DFT results

GGA-PBEsol run on BiNbO6Sr2 (P4/mmm, tetragonal) finished: mean density of states in a window of roughly ±0.2 eV centred on E_F = 0.131 states/eV per atom
GGA-PBE run on thortveitite-type indium disilicate, +2% biaxial strain in the (001) plane finished: calculated bandgap energy = 2.32 eV
vdW-DF-cx run on P2SrV (Cmce, orthorhombic) finished: volume = 22.0 A^3/atom
GLLB-SC run on CsH6KO6Sn (R3, rhombohedral) finished: electron effective mass m* = 0.52 mₑ
PBE+D3(BJ) run on ordered Hf0.5Ti0.5Br4 (P2, monoclinic) finished: mean first-shell distance at the Br site = 2.588 angstrom
r²SCAN run on ScTaO4 (P-4m2), on the lattice of YTaO4 finished: mean nearest-neighbour (NN) spacing = 2.033 angstrom, mean bond length between the Sc site and its 4 nearest neighbours = 2.081 angstrom
GGA-PBEsol run on Cd2MnTe4Zn (Cm, monoclinic), +2% uniaxial strain along [100] finished: volume = 31.8 A^3/atom
r²SCAN run on CsLi2Sb (Fm-3m, cubic) finished: calculated bandgap energy = 1.10 eV